DFT results

[r2SCAN+rVV10] triclinic C30H28Co2N6O10 (P-1): nearest-neighbour H–O distance = 0.98 Å, nearest-neighbour N–H distance = 1.02 Å, nearest-neighbour H–C distance = 1.08 Å, nearest-neighbour C–O distance = 1.26 Å, nearest-neighbour N–C distance = 1.33 Å, C–C nearest-neighbor distance = 1.37 Å
[r2SCAN+rVV10] monoclinic V2Te3Se (C2/m): magnetic moment = 0.45 μB per atom
[r2SCAN+rVV10] CuPtSe4 (C2/m): mean net atomic charge of Cu from Bader analysis = 0.49 e, mean net atomic charge of Pt from Bader analysis = 0.14 e, mean net atomic charge of Se from Bader analysis = -0.16 e
[r2SCAN] orthorhombic CuScS2 (Pnma): absolute value of the nuclear quadrupole coupling constant of scandium = 1.85 MHz, highest Sc NQR frequency = 0.386 MHz
[r2SCAN+rVV10] monoclinic C10H18OS4 (P2_1): calculated band gap Eg = 3.20 eV
[r2SCAN] rhombohedral Sr4Pt2Ag (R-3m): ωp = 3.02 eV, √⟨v_F²⟩ = 4.05 ×10⁵ m/s, resistivity–mean free path product (ρλ) = 23.8 ×10⁻¹⁶ Ω m², ħω_p,min = 3.01 eV, maximum Drude plasma frequency = 3.03 eV, ρ0λ along the best axis = 22.8 ×10⁻¹⁶ Ω m²
[r2SCAN] tetragonal CaRuIrGe2 (I-4m2): R(450 nm) = 39 %, R(550 nm) = 44 %, R(633 nm) = 48 %, R(650 nm) = 48 %
[r2SCAN+U] orthorhombic SrNi2Ti2O7 (Fmm2): hydrostatic pressure coefficient of the energy gap = -35.8 meV/GPa, calculated ∂Eg/∂(ln V) = 5.10 eV, log-log slope of magnetic moment versus volume = 0.08, K = 142 GPa
[HSE06] tetragonal YFe2GeP (I4mm): calculated band gap Eg = 0.00 eV
[r2SCAN] orthorhombic CaInAl (Pnma): average interband ε₂ between 800 and 2500 nm = 28
[r2SCAN] orthorhombic Pd2Au3 (Cmcm): 400–700 nm absorption cross section per volume of a sphere in water in the small-particle limit = 19 μm²/μm³, 700–1350 nm absorption cross section per volume of a sphere in water in the small-particle limit = 5.0 μm²/μm³
[r2SCAN] Ca6FeN5 (P63/mcm): heat of formation = -0.95 eV/atom